Simulation summary

1. Ta2AlC (tantalum aluminum carbide) in #194, migration of the Li interstitial: PBEsol on r²SCAN geometries (remark: not checked against measurements) migration energy in the (001) plane 0.65 eV, upper bound on the migration barrier for three-dimensional diffusion 5.29 eV, formation energy of the highest transition state for Li migration, referenced to bulk Li 2.19 eV
2. gaseous La(NEtMe)2(OH), name: bis(ethylmethylamido)(hydroxo)lanthanum: G0W0@ωB97X-D3(BJ)//ωB97X-D3(BJ) (remark: not checked against measurements) IE of occupied level 13, numbered from the top with degenerate levels merged 15.5 eV, IE of occupied level 14, numbered from the top with degenerate levels merged 18.6 eV, IE of occupied level 15, numbered from the top with degenerate levels merged 20.9 eV, IE of occupied level 16, numbered from the top with degenerate levels merged 23.5 eV, IE of occupied level 17, numbered from the top with degenerate levels merged 24.3 eV, IE of occupied level 18, numbered from the top with degenerate levels merged 24.8 eV
3. bare Rh(111), ordered monolayer of the alcohol C18H38O (R-OH → RO* + ½ H2, R = octadecyl), 4.02 molecules per nm², 1 per cell: rev-vdW-DF2 (remark: this kind of calculation missed its lab check) ML thickness (top atom of uncoated substrate to top atom of film, leaving out H) 18.0 angstrom
4. WN (tungsten nitride) in #221, C in an interstitial position, C at the most stable site, with 6 W neighbors, diamond reference: RPBE on rescaled r²SCAN geometries (remark: not checked against measurements) dissolution energy neglecting zero-point vibrations 0.27 eV
5. the gas-phase protolysis Ti(OH)2I2 + H2O → Ti(OH)3I + HI: PW6B95-D3(BJ)//ωB97X-D3(BJ) (remark: the same calculation in ωB97M-V missed its lab check on activation energies) activation enthalpy at 298 K relative to the separated reactants on the singlet surface 21.8 kJ mol⁻¹
6. MFM capacitor at V = 0 (film: Pca21 HfO2 (001), both electrodes: TiN (111) with Ti termination), 8 cation planes thick, rock-salt TiN strained to fit the film, abrupt single-domain model, polarization counted from cubic fluorite, with 1/2 O added for each outermost cation at its top interface, polarized away from the top interface: LDA on r²SCAN+rVV10 geometries (remark: not checked against measurements; includes any change in the interface's reconstruction) formation energy of the O-rich interface from the stoichiometric one, referenced to O2 at 0 K without correction -5.93 eV per O added
7. reaction H2* → 2 H* on Al-terminated Al3Ta(110) precovered with 3.6 N(CH3)2 per nm², 1.4 nm² surface supercell: harmonic transition-state theory on r²SCAN+rVV10//rev-vdW-DF2 (remark: the same calculation in rev-vdW-DF2 missed its lab check on clean surfaces' barriers; the saddle is mainly another motion than the bond's breaking) log10(k1/s⁻¹), forward step, T = 200 °C 1.3, log10(k1/s⁻¹), forward step, T = 300 °C 2.9, log10(k1/s⁻¹), forward step, T = 400 °C 4.0, base-10 logarithm of the per-site reverse rate constant in s⁻¹ at 300 °C and unit coverages -0.8, log10 of the unblocked reaction probability per gas-surface encounter at 300 °C (no blocking by the layer) -9.1
8. single Si adatom on α-quartz SiO2(0001) with 9.7 geminal silanols per nm²: HSE06+D3(BJ)//r²SCAN+rVV10 (remark: not checked against measurements; the adatom is only metastable, as it can react with the surface) adatom adsorption energy E_ads (gas-phase atom as zero, negative if bound) -0.916 eV
9. polar orthorhombic HfO2 in #29, F replacing O complexed with N replacing O, charge +1, spin 1/2, on the O site with 3 Hf at a mean 2.10 Å and the O site with 3 Hf at a mean 2.10 Å, about C1 symmetry, nucleus: Hf with 6 O at 2.03 to 2.28 Å and 1 N at 2.20 Å, 2.2 Å from the atom with the most spin: r²SCAN on HSE06 geometries (remark: the electron may be partly the host's own) spin density integrated over the atom's Voronoi cell -0.007 electrons
10. Ca-alloyed RP Sr5Ti4O13 (1 Sr → Ca per 2 f.u.), stress-free, space group P1, the ideal Ruddlesden-Popper cell's axes a ≤ b: LDA (remark: not checked against measurements; the cell is polar, so this may be a frozen ferroelectric's response; includes local shifts around the defects) ionic polarisation using formal charges 2.7 μC cm⁻²
11. Si (001) (2×1 phase, H-capped elsewhere), band of the umbrella of SiH3 bonded to Ge (one mode per cell) at the reacting site after the step SiH3CH3(g) → SiH3* + CH3* (at the two atoms of one dimer (bare Si and bare Ge)), 2.4 nm² supercell: rev-vdW-DF2 (remark: the product may have lower forms) band position (harmonic approximation) 826 cm^-1
12. wurtzite AlN in P63mc, Mg on Al's site next to interstitial H, charge -1, spin 1/2, about Cs symmetry, nucleus: Al with 4 N at 1.87 to 1.90 Å, 4.0 Å from the atom with the most spin: r²SCAN on HSE06 geometries (remark: this charge is never the stable one; the isotropic part lacks core polarization) ²⁷Al Fermi contact coupling A_iso 28.4 MHz, ²⁷Al anisotropic hyperfine constant b (A∥ = a + 2b) 2.34 MHz
13. H2O2 on GaN(0001) with the top Ga atoms 75% OH- and 25% H2O-covered, undissociated, 0.95 molecules/nm²: r²SCAN+rVV10 (remark: the slab has an unscreened polarization field; the surface is metastable, as it has a lower form; at best metastable, as a reacted form is lower in r2SCAN+rVV10) shortest donor-H-to-acceptor distance in O-H···O hydrogen bonds from the surface 1.39 angstrom, largest change in O–H bond distance upon adsorption 0.052 angstrom, largest O-O bond length change, adsorbed minus free molecule 0.001 angstrom
14. WOF4 adsorbed on the I-precovered (5.6 nm⁻²), Si-terminated (112) surface of tetragonal WSi2, 1.24 nm² surface supercell: rev-vdW-DF2 (remark: this method missed its lab check on clean surfaces; the surface itself rearranges; the layer has a lower arrangement that the search missed; may include a further rebuilding of the surface; it binds differently on the clean surface) weakening of adsorption relative to the clean surface (positive if weaker) 0.15 eV
15. amorphous oxide with a metal composition of In:Ga:Zn = 1:1:2, In atom (with a share of the trapped electrons; neighbours O at 2.14, 2.16, 2.18 and 2.32 Å; nearest metal Ga at 2.58 Å; 4.2 Å from the defect) at interstitial H (charge -1; as a hydroxyl; nearest metals Zn at 2.5 Å, Ga at 2.5 Å, Zn at 2.6 Å, Ga at 2.7 Å and Zn at 2.8 Å): LAK on r²SCAN geometries (remark: such values missed their lab check, which had only other elements; a learned potential made the glass; metals trap two of the electrons, and in HSE06 such forms are almost never as stable as charge +1; includes a lasting rearrangement of the glass) indium-115 quadrupolar coupling C_Q 249 MHz, quadrupolar asymmetry parameter ηQ 0.75
16. gaseous GaMe(Me-amd), name: (N,N'-dimethylacetamidinato)(methyl)gallium: binary-encounter-Bethe (BEB) theory on G0W0 levels//ωB97X-D3(BJ) (remark: not checked against measurements) peak position of the electron-impact ionization cross section 73 eV
17. ferroelectric o-phase (Pca21) Hf0.5Zr0.5O2 (001) layer between two grounded Mo (110) contacts, 8 cation planes, ordered alloy, bcc Mo in-plane strained to the film, abrupt interfaces and one domain, polarization from a cubic fluorite reference pointing toward the top interface, single O atom inserted between cation planes 7 and 8 from the bottom, one per 79 Å², neutral: r²SCAN+rVV10 (remark: not checked against measurements; the defect may be spread over several sites) shortest relaxed O–Zr distance from the added O 2.22 angstrom, distance from the added O to the nearest O (after relaxation) 2.42 Å, shortest relaxed O–Hf distance from the added O 2.08 angstrom
18. HCOOH* on rutile SnO2(110) fluorinated with 4.7 on-top and 4.7 bridging F per nm², undissociated, 0.78 molecules/nm²: r²SCAN+rVV10 net atoms-in-molecules (Bader) charge on the adsorbate 0.12 e, adsorption-induced vacuum level shift -0.83 eV
19. zinc-blende ZnS(110), with one H2S for each top Zn, a third of them split into SH and H, band of the bend of SH bonded to Zn (one mode per cell) at the reacting site before the step S-H* + MoO2Cl2 → S-MoO2Cl* + HCl, 1.2 nm² cell: PBEsol band position (harmonic approximation) 547 cm^-1
20. a-Zr2Al2O7, reaction Al-O + HCl → Al-Cl + H-O of one molecule with one Al-O bond, one representative 2.08 Å bond forming angles of 91°, 94° and 109° at O, with 5 O ligands on the attacked Al and 2 Al and 2 Zr on the leaving O: r²SCAN on r²SCAN+rVV10 geometries (remark: the same calculation in r2SCAN+rVV10 missed its lab check on reaction energies; a learned potential made the glass; other bonds change too; the search is unsure in glasses with a metal; the molecule falls apart with no barrier) reaction energy relative to the gas-phase molecule and the pristine glass (negative = exothermic) 2.22 eV
21. gas-phase reaction W(CO)5(PF3) → W(CO)5 + PF3: a collision-limit estimate on ωB97M(2)//PBE0-D3(BJ) (remark: not checked against measurements) upper limit of log10 k∞ (k∞ in s⁻¹) at 200 °C -2.4, upper limit of log10 k∞ (k∞ in s⁻¹) at 300 °C 1.3, upper limit of log10 k∞ (k∞ in s⁻¹) at 400 °C 3.9
22. gaseous InMe2(SMe), name: (methanethiolato)dimethylindium: binary-encounter-Bethe (BEB) theory on G0W0 levels//ωB97X-D3(BJ) (remark: not checked against measurements) k_ion (Maxwellian electrons, kBT = 2 eV) 8.1e-16 m³/s, k_ion (Maxwellian electrons, kBT = 3 eV) 5.5e-15 m³/s, k_ion (Maxwellian electrons, kBT = 5 eV) 3.1e-14 m³/s, k_ion (Maxwellian electrons, kBT = 10 eV) 1.4e-13 m³/s
23. RhAl in Pm-3m, Nb migration by the vacancy mechanism, on Rh's site, paired with a vacancy of Rh: optB86b-vdW on r²SCAN geometries m_Nb, lowest-energy state 0 μ_B
24. Cl abstraction from adsorbed SiCl3OC(CH3)(CHC(CH3)(O)) to give adsorbed SiCl2OC(CH3)(CHC(CH3)(O)) and adsorbed Cl on the Ni/Si-terminated NiSi(010) surface (axes b < a < c): rev-vdW-DF2 (remark: this method missed its lab check) TS energy vs. gas-phase reactant -1.76 eV
25. diffusive transport of titanium in the bulk of ruthenium: RPBE+D4 (remark: the same calculation in r2SCAN missed its lab check) Ti_Ru–V_Ru pair migration barrier 2.24 eV
26. O interstitial defect near the Al2O3–GaN(0001) interface, 2.2 Å into the GaN from interface 1, the Ga face, (0001), of GaN against Al2O3, bonded to 4 Ga at charge +2, bonded to 3 Ga at charge -2: TASK (remark: one site in one model; a metastable level in HSE06; not converged with the cell's size; the same calculation in HSE06 missed its lab check) thermodynamic charge-state transition energy (-1/-2) from the valence band top of GaN 1.43 eV
27. MgO in Fm-3m, Ga on Mg's site next to Li on Mg's site, charge -1, spin 1/2, about C2v symmetry, nucleus: Li with 6 O at 2.10 to 2.21 Å, part of the defect, 2.9 Å from the atom with the most spin: PBEsol on HSE06 geometries (remark: this charge is never the stable one) isotropic HFCC of ⁷Li 1.60 MHz, ⁷Li dipolar hyperfine coupling T (A∥ = a_iso + 2T) 0.46 MHz, nuclear quadrupole coupling constant of lithium-7 -0.04 MHz, spin density integrated over the atom's Voronoi cell 0.001 electrons
28. gas-phase ion-pair formation e⁻ + Co(C2Me2)(CO)2(NO) → Co(C2Me2)(CO)(NO)⁻ + CO⁺ + e⁻, C2Me2: 2-butyne: PBE0-D3(BJ)//ωB97X-D3(BJ) (remark: not checked against measurements; the double hybrid and the other functionals disagree) thermochemical threshold Eth(0 K) 14.00 eV
29. bare β-Ga2O3(010), Cl atom (in ClMoO2; bonded to Mo, and to Ga of the surface) of reacted MoO2Cl2 (split into ClMoO2 (on Ga and O) and Cl (on Ga)), coverage 0.73 per nm²: PBEsol ΔSCF on r²SCAN+rVV10 geometries (remark: not checked against measurements; the surface is metastable, as it has a lower form; other products may be lower) ΔBE(Cl 2p3/2) vs. Cl bonded to Mo in MoO2Cl2(g) -1.57 eV
30. GaAl7N8 (gallium aluminum nitride) in #8, Ca replacing Al, ordered alloy, lattice site 2a, coordination shell N ×4 at avg. 1.90 Å, best-case growth for forming this defect, Δμ(Ca) = -1.25 eV, Δμ(Al) = -2.23 eV w.r.t. the pure elements: r²SCAN with HSE06 band edges + a polaron self-interaction correction (remark: not converged with the cell's size; not checked against measurements) formation energy (charge 0, Fermi level at VBM) 3.42 eV
31. amorphous oxide with a metal composition of In:Ga:Zn = 2:1:2, In atom (bonded to 6 O; 2.65 Å from the defect) at interstitial H (charge +1; as a hydroxyl; nearest metals Zn at 2.5 Å, Zn at 2.5 Å, Ga at 2.5 Å, In at 2.7 Å and In at 3.2 Å): r2SCAN (remark: not checked against measurements; a learned potential made the glass; without the cell's charged background, about 0.2 eV higher per unit of positive charge; with the core hole its sign may differ) ΔEB(In 1s, initial state) with respect to the pristine-film In average 0.15 eV, change in the atom's initial-state In 1s binding energy on introducing the defect 0.35 eV
32. InGaZnO4 (indium gallium zinc oxide) in #10, Hf replacing In complexed with F in an interstitial position, cation-ordered model, 6-fold O-coordinated In site, mean neighbour distance 2.19 Å, spin moment 0 μB at charge +2 and 1 μB at charge +1: DD-r²SCAN (remark: the same atoms are lower as another defect) ε(+2/+1) − Ev 0.59 eV, Ec − ε(+2/+1) 3.49 eV